Calculated properties

Calculations on monoclinic CuAl(11-2) on top of cubic Mo₃Ge(110) with r2SCAN+rVV10 yield a work of separation of 4.63 J m⁻², a minimum atom–atom distance between film and substrate of 2.56 Å and a contact potential V_c of 0.430 eV. Calculations on β-BaCu₄S₃(010) on top of cubic Si(111) with r2SCAN+rVV10 yield a minimum atom–atom distance between film and substrate of 3.29 Å.